Simulation summary

Within DFT-PBEsol, the Cd primary knock-on atom in GaP strained by −2.2% is found to have a formation energy E_f of the Frenkel pair of 4.32 eV.
Tl knocked out of InP at −1.72% strain was studied in DFT-PBEsol, where its formation energy E_f of the Frenkel pair equals 4.64 eV and its relaxation volume of the pair equals -13.1 Å^3.